Calculated properties

With r²SCAN-L, we obtain for MgNiF6 (R-3) a change of ¹⁹F's shielding with volume of -0.53 ppm per % and a largest span of ¹⁹F's shielding of 100 ppm.
With r²SCAN-L, we obtain for PdMgF6 (Fm-3m) a change of ¹⁹F's shielding with volume of -1.47 ppm per % and a largest span of ¹⁹F's shielding of 96 ppm.